Ga$_{3}$InSb$_{4}$ (Amm2, #38)
functional: RPBE
remark: doubtful: it includes the strain energy of another functional's geometry
formation energy: -0.16 eV per atom

phenacite-type Ge$_{3}$N$_{4}$
functional: DFT (LDA)
remark: doubtful: it includes the strain energy of another functional's geometry
formation energy: -0.45 eV per atom
experiment: Ge3N4 (phase not stated): formation enthalpy = -61.9 kJ/mol (298 K)

Fe4Ni (C2/m)
functional: revPBE
remark: doubtful: it includes the strain energy of another functional's geometry
formation energy: 0.04 eV per atom

CsRbZrCl6 (F-43m)
functional: DFT-r2SCAN
formation energy: -2.31 eV per atom